Simulation summary

Within WC, neutral In on the Cu site (In<sub>Cu</sub>) (site 3 of 3) in Mg-Cu-In compound MgCu<sub>9</sub>In<sub>2</sub> (space group #12) (simulation box of 36 atoms) is found to have a near-Fermi-level density of states (DOS, window half-width ≈ 0.4 eV) of 0.358 states/eV per atom.
Within DFT-r2SCAN, indium scandium oxide (InSc<sub>3</sub>O<sub>6</sub>) (space group #8) is found to have an electron effective mass of 0.70 m_0.
A (100) slab of Np-Pt-In compound Np<sub>2</sub>Pt<sub>2</sub>In (space group #127) (t<sub>film</sub> = 11.4 Å) was studied in r2SCAN+SOC, where its vacuum work function equals 3.19 eV.
Within PBEsol+D3(BJ), ordered Cd<sub>0.6</sub>Zn<sub>0.2</sub>Hg<sub>0.2</sub>Se<sub>0.2</sub>Te<sub>0.8</sub> (space group #6) (remark: doubtful: it includes the strain energy of another functional's geometry) is found to have an E<sub>mix</sub> (ref. Cd<sub>3</sub>Hg<sub>2</sub>SeTe<sub>4</sub> and Cd<sub>3</sub>Zn<sub>2</sub>SeTe<sub>4</sub>, both R3m) of -1.279 meV/atom.
Within r2SCAN+rVV10, MoO₈TiV₂ (space group Cmm2) is found to have a ΔE<sub>f</sub> of -2.71 eV atom⁻¹.
Hf substituting for Ti in Ti3Si (space group Pm-3n) (1 in 24) was studied in MS-PBEl (remark: doubtful: it includes the strain energy of another functional's geometry), where its ΔE<sub>sub</sub> equals 0.33 eV.
MgAg<sub>2</sub>SnTe<sub>2</sub>Se<sub>2</sub> (space group #42) was studied in SevenNet-l3i5 (machine-learned potential), where its V/N equals 31.3 Å3/atom.
Within PET-OMat-S (machine-learned potential), rubidium nickel chloride (Rb<sub>2</sub>NiCl<sub>5</sub>) (space group #107) is found to have an elastic stiffness constant C<sub>44</sub> of 6.93 GPa, a Γ-point frequency of the computational cell's topmost phonon branch of 340.7 cm⁻¹, a ν<sub>VRH</sub> of 0.277, an aggregate compressional wave velocity V<sub>P</sub> of 2.623 km s⁻¹, a polycrystalline transverse sound velocity of 1.458 km s⁻¹ and a θ<sub>D</sub> from the mean sound velocity of 154.0 K.
A (110) slab of lead tin telluride (Pb<sub>4</sub>SnTe<sub>5</sub>) (space group #139) (t<sub>film</sub> = 9.6 Å) was studied in DFT-r2SCAN, where its surface energy γ equals 0.25 J/m².
Within DFT-r2SCAN, the Au-Ga compound Au<sub>4</sub>Ga<sub>3</sub> (space group #42) is found to have a near-Fermi-level density of states (DOS, window half-width ≈ 0.4 eV) of 0.360 states/eV per atom.
WMoS2Te2 (space group Pm) was studied in r2SCAN+rVV10, where its V/N equals 22.0 Å3/atom.
Within DFT-PBEsol, a (100) slab of Ca-Pd-Au compound Ca<sub>3</sub>Pd<sub>2</sub>Au<sub>7</sub> (space group #12) (t<sub>film</sub> = 9.0 Å) is found to have a vacuum work function of 4.01 eV.
Within DFT-r2SCAN, a (10-10) slab of La-Zn-Al compound La<sub>2</sub>Zn<sub>3</sub>Al<sub>6</sub> (space group #189) (t<sub>film</sub> = 6.7 Å) is found to have a vacuum work function of 3.68 eV.
Within DFT-HSE06, a Pb dopant on an In site (Pb<sub>In</sub>) (next to 3 As and 1 P) in In<sub>4</sub>Ga<sub>2</sub>PAs<sub>5</sub> (space group #5) (1/12 substitution) (remark: doubtful: it includes the strain energy of another functional's geometry) is found to have a ΔE<sub>sub</sub> of 1.60 eV.
Within optPBE-vdW, neutral U on the Sb site (U<sub>Sb</sub>) in uranium antimonide (USb) (space group #225) (Sb-rich environment, 32 atoms per supercell) (remark: doubtful: it includes the strain energy of another functional's geometry) is found to have a defect formation energy of 2.11 eV.
Within DFT-PBEsol, the Fe-Ga compound Fe<sub>2</sub>Ga (space group #11) (remark: doubtful: it relaxed to a cell whose proportions differ from the given one's by over 8%) is found to have a near-Fermi-level density of states (DOS, window half-width ≈ 0.4 eV) of 0.772 states/eV per atom, a near-E<sub>F</sub> spin polarization of -39.51 % and a maximum spin magnetic moment on a single atom of 2.341 μ_B.
A neutral Se-on-Te antisite (site 2 of 4) in Cd6ZnSe3Te4 (space group P1) (28-atom cell, from the pure elements) was studied in DFT-PBEsol, where its defect formation energy equals -0.39 eV.
Within DFT-PBEsol, the Ni-Cu-Al compound NiCuAl<sub>2</sub> (space group #225) (remark: without LO-TO splitting) is found to have a maximum zone-center phonon frequency (no LO-TO splitting) of 318 cm⁻¹.
A neutral Ca-on-Cd antisite in CaPdCd (space group Pnma) (24-atom cell) was studied in DFT-r2SCAN, where its avg. 1NN radial relaxation around the defect (+ outward, − inward) equals 0.065 Å and its largest host-atom relaxation distance equals 0.110 Å.
Within DFT-PBEsol, a Bi dopant on a Mg site (Bi<sub>Mg</sub>) in wurtzite MgSe (space group #186) (1/24 substitution) is found to have a ΔE<sub>sub</sub> of 3.55 eV.
the W-Ta-Mo compound W<sub>4</sub>Ta<sub>7</sub>Mo<sub>5</sub> (space group #215) was studied in EAM (force field), where its G<sub>H</sub> equals 99.55 GPa, its polycrystalline Young's modulus (Hill) equals 261.7 GPa, its Γ-point frequency of the computational cell's topmost phonon branch equals 234.2 cm⁻¹, its E<sub>mix</sub> (ref. WMo<sub>3</sub> and WTa<sub>3</sub>, both Fm-3m) equals -36.31 meV/atom, its ν<sub>VRH</sub> equals 0.314 and its aggregate compressional wave velocity V<sub>P</sub> equals 4.869 km s⁻¹.
Within DFT (LDA), neutral C on the N site (C<sub>N</sub>) in Nb<sub>2</sub>CN (space group #36) (32-atom host supercell, chemical potentials taken from the elemental phases) (remark: doubtful: it includes the strain energy of another functional's geometry) is found to have a defect formation energy of 3.23 eV.
Within DFT (LDA), a neutral Sn-site vacancy (V<sub>Sn</sub>) (next to 2 Ge and 2 Si) in Sn<sub>3</sub>Ge<sub>4</sub>Si<sub>5</sub> (space group #8) (simulation box of 24 atoms) is found to have a near-Fermi-level density of states (DOS, window half-width ≈ 0.4 eV) of 0.197 states/eV per atom.
Within DFT-r2SCAN, a (11-20) slab of Pt-Pd-Ni compound Pt<sub>2</sub>PdNi<sub>4</sub> (space group #160) (t<sub>film</sub> = 6.6 Å) is found to have a near-Fermi-level density of states (DOS, window half-width ≈ 0.2 eV) of 0.714 states/eV per atom, a near-E<sub>F</sub> spin polarization of -51.93 % and a maximum spin magnetic moment on a single atom of 1.246 μ_B.
Neutral Se on the S site (Se<sub>S</sub>) (site 2 of 4) in Hf<sub>3</sub>TaS<sub>4</sub>Se<sub>4</sub> (space group #8) (24-atom host supercell, chemical potentials taken from the elemental phases) was studied in rVV10, where its defect formation energy equals 0.69 eV.
Within r2SCAN+D3(BJ), a 2D form of AsO<sub>2</sub> (space group #62) (1 monolayer) is found to have an ionisation energy of 9.02 eV.
ZnAlGaSe<sub>2</sub>S<sub>2</sub> (space group #16) was studied in SevenNet-l3i5 (machine-learned potential), where its G<sub>H</sub> equals 25.10 GPa, its polycrystalline Young's modulus (Hill) equals 63.79 GPa, its E<sub>mix</sub> (ref. ZnGa<sub>2</sub>Se<sub>2</sub>S<sub>2</sub> and ZnAl<sub>2</sub>Se<sub>2</sub>S<sub>2</sub>, both P-42m) equals -0.180 meV/atom, its ν<sub>VRH</sub> equals 0.271, its aggregate compressional wave velocity V<sub>P</sub> equals 4.487 km s⁻¹ and its polycrystalline transverse sound velocity equals 2.515 km s⁻¹.
A neutral Sb-on-Pd antisite (site 3 of 3) in Ca2Pd3Sb4 (space group I4/mmm) (36-atom cell, from the pure elements) was studied in DFT-r2SCAN, where its defect formation energy equals 2.49 eV.
A (100) slab of magnesium lanthanum palladium silicide (MgLaPdSi<sub>2</sub>) (space group #119) (t<sub>film</sub> = 12.5 Å) was studied in r2SCAN+D3(BJ)-ATM+SOC (remark: doubtful: it includes the strain energy of another functional's geometry), where its surface energy γ equals 1.62 J/m².
Within DFT-r2SCAN, a (11-20) slab of Ag-Cu compound AgCu (space group #166) (t<sub>film</sub> = 4.1 Å) is found to have a near-Fermi-level density of states (DOS, window half-width ≈ 0.2 eV) of 0.280 states/eV per atom.
Within r2SCAN+SOC, a Zr dopant on a Sc site (Zr<sub>Sc</sub>) (site 2 of 2) in Mg-Sc-In compound MgSc<sub>4</sub>In<sub>3</sub> (space group #51) (1/16 substitution) is found to have a near-Fermi-level density of states (DOS, window half-width ≈ 0.4 eV) of 0.737 states/eV per atom.
Within DFT-r2SCAN, a Ta dopant on a Nb site (Ta<sub>Nb</sub>) (site 3 of 3) in Nb-Ru-Pt compound Nb<sub>5</sub>Ru<sub>6</sub>Pt (space group #12) (1/10 substitution) is found to have a unit cell dimension a of 8.053 Å, a b-axis length of 12.78 Å, a c of 4.295 Å, an avg. dopant–NN distance (8 neighbors) of 2.677 Å and a ΔV/V (per-atom volumes) of -0.028 %.